First-principles data

compound	space group	case	theory	remark	result
lithium magnesium osmium hydride LiMg4Os2H13	P63/mmc, #194	Mg on the Li site (MgLi), at the chemical potentials of the host's decomposition phases	r2SCAN with HSE06 band edges	further charges may be stable	formation energy with Fermi level at valence band top (charge +1) -2.83 eV; formation energy with Fermi level at valence band top (charge 0) 1.36 eV
perovskite yttrium orthoscandate	-	vacancy on the O sublattice (VO), Wyckoff 8d, x = 0.19, y = 0.57, z = 0.69, optimal growth conditions for forming this defect	r2SCAN with HSE06 band edges	further charges may be stable	formation energy with Fermi level at valence band top (charge +2) -6.74 eV; formation energy with Fermi level at valence band top (charge +1) -3.49 eV; formation energy with Fermi level at valence band top (charge 0) 0.55 eV; formation energy with Fermi level at valence band top (charge -1) 5.86 eV; formation energy with Fermi level at valence band top (charge -2) 11.48 eV